DFT results

[RPBE//rev-vdW-DF2] H2O2* dissociation to OOH* + H* on CH2CHCH2/Rh(111) with 3.0 CH2CHCH2 species/nm², 1.01 nm² surface supercell (remark: any barrier to entering the layer is left out; a reactant or product has no intact minimum): apparent activation energy relative to the gas-phase reactant = 0.83 eV
[optB88-vdW//rev-vdW-DF2] decomposition of surface-bound Ir(CH2CHCH2)(CO)3 to surface-bound Ir(CH2CHCH)(CO)3 and hydrogen adatom on Ir(111) (remark: the same calculation in rev-vdW-DF2 missed its lab check; the barrier may be far too high, as the path may not begin at the reactant's lowest pose; it probably has a faster way to split): apparent activation energy relative to the gas-phase reactant = -3.02 eV
[RPBE//rev-vdW-DF2] reaction RuCp2* → Ru(Cp)* + (Cp)* on Ru(0001) precovered with 7.5 CO per nm², 1.59 nm² surface supercell (remark: any barrier to entering the layer is left out; DFT didn't follow the whole path): apparent activation energy relative to the gas-phase reactant = 2.40 eV
[optB88-vdW//rev-vdW-DF2] the reaction Mo(CH2CHCH2)Cp(CO)2* → Mo(cyclo[CCHCHCHCH])(CH2CHCH2)(CO)2* + H* on Mo(321) precovered with 10.8 O per nm², 1.67 nm² cell (remark: the same calculation in rev-vdW-DF2 missed its lab check on clean surfaces' barriers; the barrier may be far too high, as the path may not begin at the reactant's lowest pose; any barrier to entering the layer is left out): apparent activation energy relative to the gas-phase reactant = 0.05 eV
[rev-vdW-DF2] Si2Cl6* → SiCl2SiCl3* + Cl* on C54-TiSi2(111), Si-terminated, 8.8 Cl nm⁻² precoverage, 1.36 nm² surface supercell (remark: this method missed its lab check on clean surfaces' barriers; the layer has a lower arrangement that the search missed; the surface itself rearranges; counts from the reactant's rearranged layer; the search may have missed a lower arrangement of the layer; may include a further rebuilding of the surface): apparent activation energy relative to the gas-phase reactant = 1.41 eV
[RPBE//rev-vdW-DF2] reaction Mo((CH3)3CN)2(N(CH3)2)2* → Mo((CH3)3CN)2(CH3NCH2)(N(CH3)2)* + H* on Si-terminated tetragonal MoSi2(112) precovered with 19.4 Mo per nm², 1.65 nm² surface supercell (remark: only an estimate, as no saddle converged): apparent activation energy relative to the gas-phase reactant = -1.40 eV
[optB88-vdW//rev-vdW-DF2] reaction Si3H8* → SiH3SiHSiH3* + H* on Si-terminated TaSi2(10-12) precovered with 7.9 CH3 per nm², 1.53 nm² surface supercell (remark: the same calculation in rev-vdW-DF2 missed its lab check on clean surfaces' barriers; the layer has a lower arrangement that the search missed; the saddle has no imaginary mode on a rigid slab; the surface itself rearranges; counts from the reactant's rearranged layer; the top may be too high, as its layer is in a higher form than the reactant's; any barrier to entering the layer is left out; the saddle is mainly another motion than the bond's breaking; further bonds break past the saddle): apparent activation energy relative to the gas-phase reactant = 1.32 eV
[rev-vdW-DF2] the reaction SiH2I2* → SiHI2* + H* on Si-terminated PtSi(011) (axes b < a < c) precovered with 17.7 Pt per nm², 1.58 nm² cell (remark: this method missed its lab check on clean surfaces' barriers; the saddle is mainly another motion than the bond's breaking): apparent activation energy relative to the gas-phase reactant = -1.34 eV, change in transition-state energy from the clean surface, with both energies relative to the gas = -1.10 eV
[rev-vdW-DF2] splitting of surface-bound SiHCl3 into adsorbed SiCl3 and one hydrogen adatom on the silicon-terminated (112) face of tetragonal WSi2 precovered with 6.4 bromine atoms per square nanometer, 1.24 nm² surface supercell (remark: this method missed its lab check on clean surfaces' barriers; the layer has a lower arrangement that the search missed; the barrier may be too high, as the path starts above the reactants' lowest state; the surface itself rearranges; the layer rearranges into a higher form than its reference, and a lower one may exist): apparent activation energy relative to the gas-phase reactant = 1.23 eV, change in transition-state energy from the clean surface, with both energies relative to the gas = 1.17 eV
[rev-vdW-DF2] the reaction IrCl(CO)3* → Ir(CO)3* + Cl* on Si-terminated IrSi(011) (axes b < a < c) precovered with 7.6 CH3 per nm², 1.57 nm² cell (remark: this method missed its lab check on clean surfaces' barriers; the saddle has no imaginary mode on a rigid slab; the surface itself rearranges; the layer rearranges into a higher form than its reference, and a lower one may exist): apparent activation energy relative to the gas-phase reactant = 0.41 eV
[r²SCAN+rVV10//rev-vdW-DF2] reaction Al(CH3)2Cl* → Al(CH3)Cl* + CH3* on Al/Sc-terminated Al3Sc(111) precovered with 2.5 (MeCp) per nm², 2.03 nm² surface supercell (remark: the same calculation in rev-vdW-DF2 missed its lab check on clean surfaces' barriers; the surface itself rearranges; the layer rearranges into a higher form than its reference, and a lower one may exist; may include a further rebuilding of the surface; any barrier to entering the layer is left out): apparent activation energy relative to the gas-phase reactant = -0.45 eV
[rev-vdW-DF2] the reaction AlH2(Cp)* → AlH2* + (Cp)* on Al/Ru-terminated RuAl(110) (remark: this method missed its lab check; only an estimate, as no saddle converged; further bonds break past the saddle): apparent activation energy relative to the gas-phase reactant = -3.56 eV